free-standing (111) slab of polar orthorhombic (Pca21) ZrO2 with 5 cation layers, slab at +1.5% equibiaxial strain, polar axis along [001], coverage of 1 OH⁻ (positive face) and 1 H⁺ (negative face) per 47 Å²
functional: r2SCAN on r2SCAN+rVV10 geometries
remark: not checked against measurements; sensitive to the arrangement of H
vacuum level difference between the polar faces (positive minus negative): 0.53 eV

a free-standing (111) film of 5 cation layers cut from polar orthorhombic (Pca21) HfO2, polar axis c, with 5 H2O taken up on each face per 45 Å² cell
functional: r2SCAN+rVV10
remark: not checked against measurements; some molecules are loosely bound and turn easily; sensitive to the arrangement of H
vacuum level difference between the polar faces (positive minus negative): -3.21 eV
ionization energy shift with respect to the bare film (referenced to the bulk band edge, average of both faces): -0.67 eV